amorphous HfO2 surface model (OH coverage = 6.7 nm⁻²), band of the O-H stretch of hydrogen-bonded OH bonded to Hf (one mode per cell) at the reacting site before the step O-H* + HfCl4 → O-HfCl3* + HCl, 1.2 nm² cell by rev-vdW-DF2 (remark: such values missed their lab check in r2SCAN+rVV10; one small patch, and a learned potential made the glass) → harmonic frequency ω 3514 cm⁻¹
HZO (Pc), complex of O-site C and Hf-site W, polar orthorhombic phase, Hf and Zr in alternate (001) planes, charge 0, at a 3-fold site of O, C1 symmetry, local vibrational mode: the only one, mainly a stretch of W-C by PBEsol at r²SCAN's lattice (remark: its lab check passed, but had no case like this) → harmonic frequency ω 1045 cm⁻¹
β-Si3N4(0001) functionalized with NH2 at 6.0/nm² and NH at 6.0/nm², band of the antisymmetric N-H stretch of NH2 bonded to Hf (the lower in wavenumber of 2 such; one mode per cell) at the reacting site after the step N-HfCl2(NH2)* + NH3 → N-HfCl(NH2)2* + HCl (earlier: HfCl4 binds at N-H and loses Cl as HCl, then NH3 replaces the grafted group's Cl with NH2, releasing HCl), 1.5 nm² cell by r²SCAN+rVV10 (remark: such values missed their lab check in r2SCAN+rVV10; the product may have lower forms) → harmonic frequency ω 3501 cm⁻¹, anharmonic wavenumber ν̃_anh (Morse approximation) 3343 cm⁻¹, harmonic wavenumber after deuteration (H → D) 2574 cm⁻¹
hexagonal lanthana (P-3m1), complex of La-site Al and a missing O atom, charge +2, at a 6-fold site of O, 4-fold site of O and a 4-fold site of O, C1 symmetry, local vibrational mode: the 3rd highest of 4, mainly a stretch of O-Al by r²SCAN (remark: its lab check passed, but had no case like this) → harmonic frequency ω 635 cm⁻¹, harmonic frequency ω with an O atom 1.81 Å away from the defect's Al labeled as ¹⁸O instead of ¹⁶O 620 cm⁻¹
cubic Sc2O3 (Ia-3), vacancy of Sc next to interstitial H, charge 0, C1 symmetry, local vibrational mode: the highest of 4, mainly a stretch of O-H by r²SCAN (remark: rough, as the stretch pulls hard on its neighbours) → harmonic frequency ω 3454 cm⁻¹, harmonic vibrational frequency of the deuterated defect (H → D) 2516 cm⁻¹, harmonic frequency ω with an O atom 0.98 Å away from the defect's H labeled as ¹⁸O instead of ¹⁶O 3443 cm⁻¹
amorphous InGaZnO4 with 6.9 OH per nm², band of the Ga-O stretch of OH bonded to two Ga (the higher in wavenumber of 2 such; one mode per cell) at the reacting site after the step O-GaMe2* + H2O → O-GaMe(OH)* + CH4 (earlier: GaMe3 binds at O-H and loses Me as CH4), 1.2 nm² cell by r²SCAN+rVV10 (remark: such values missed their lab check in r2SCAN+rVV10; one small patch, and a learned potential made the glass; the product may have lower forms) → harmonic frequency ω 500 cm⁻¹, harmonic wavenumber after deuteration (H → D) 475 cm⁻¹
2H-tungsten diselenide, complex of a missing W atom and an interstitial H atom, 2H polytype, at the measured lattice, charge -2, Cs but nearly C2v symmetry, local vibrational mode: the 3rd highest of 3, a bend or wag of H across its bonds to W and W by GGA-PBEsol → harmonic frequency ω 756 cm⁻¹
bixbyite yttria, native O interstitial, charge +2, C1 symmetry, local vibrational mode: the 2nd highest of 2, an asymmetric O-O-O stretch by RPBE at r²SCAN's lattice (remark: its lab check passed, but had no case like this) → harmonic frequency ω 603 cm⁻¹
otherwise H-terminated Si(110), band of the bend of SiH bonded to three Si (8 modes per cell) beside the reacting site before the step BCl3(g) → BCl2* + Cl* (at two bonded surface atoms (bare Si and bare Si)), 1.3 nm² cell by rev-vdW-DF2 → intensity-weighted mean harmonic frequency 607 cm⁻¹
pristine rutile SnO2(110) surface, band of the antisymmetric Sn-O stretch of O bonded to Hf and three Sn (the higher in wavenumber of 2 such; one mode per cell) at the reacting site after the step HfCl4 → HfCl3* + Cl*, 1.3 nm² cell by rev-vdW-DF2 (remark: such values missed their lab check in r2SCAN+rVV10; the product may have lower forms; less sure, as it couples to atoms that were held) → harmonic frequency ω 594 cm⁻¹
(10-10) surface of AlN with one NH2 group bonded to each outermost aluminum and one hydrogen atom to each outermost nitrogen, band of the Al-N stretch of NH bonded to Al and Hf (mixed with the bend of NH bonded to Al and Hf; twist of NH2 bonded to Al and Hf; one mode per cell) at the reacting site before the step N-H* + N-Hf(NH2)3* → (N)2Hf(NH2)2* + NH3 (earlier: HfCl4 binds at N-H and loses Cl as HCl, then NH3 replaces the grafted group's Cl with NH2, releasing HCl (three times)), 0.9 nm² cell by r²SCAN+rVV10 → harmonic frequency ω 814 cm⁻¹
amorphous SiO2 surface model (OH coverage = 4.1 nm⁻²), band of the umbrella of CH3 bonded to C (mixed with the wag of CH2 bonded to C and N; 2 modes per cell) at the reacting site before the step O-H* + (O)2Hf(NEtMe)2* → (O)3Hf(NEtMe)* + HNEtMe (earlier: Hf(NEtMe)4 binds at O-H and loses NEtMe as HNEtMe, then the grafted group loses NEtMe as HNEtMe to another O-H), 1.5 nm² cell by rev-vdW-DF2 (remark: such values missed their lab check in r2SCAN+rVV10; one small patch, and a learned potential made the glass) → intensity-weighted mean harmonic frequency 1356 cm⁻¹
cadmium telluride, complex of Te-site F and a missing Cd atom, charge +1, Cs symmetry, further mode above the host's phonon bands: the only one, largest on a Te with 1 Te and 2 Cd as neighbours by r²SCAN (remark: the structure may be metastable in r2SCAN) → harmonic frequency ω 163 cm⁻¹
bare tungsten (110) substrate, band of the C-C stretch of CH bonded to two C and W (mixed with the bend of CH bonded to two C and W; bend of CH bonded to two C and two W; the 3rd highest in wavenumber of 3 such; one mode per cell) at the reacting site after the step aniline → NHPh* + H* (aniline dissociates at a bond to H), 1.1 nm² cell by r²SCAN+rVV10 (remark: such values missed their lab check in r2SCAN+rVV10; the product may have lower forms) → harmonic frequency ω 901 cm⁻¹
bixbyite In2O3 (Ia-3), N on O's site next to a vacancy of In, charge +2, C1 symmetry, further mode above the host's phonon bands: the 3rd highest of 4 calculated, largest on an O with 3 In as neighbours by r²SCAN (remark: the defect has a further local mode, which wasn't calculated) → harmonic frequency ω 658 cm⁻¹
4H-SiC (P63mc), P on Si's site next to vanadium (V, which isn't a vacancy) on Si's site, 4H polytype, charge +1, C1 symmetry, local vibrational mode: the only one, mostly of atoms other than the defect's P, in a phonon gap by HSE06 at r²SCAN's lattice (remark: its lab check passed, but had no case like this) → harmonic frequency ω 688 cm⁻¹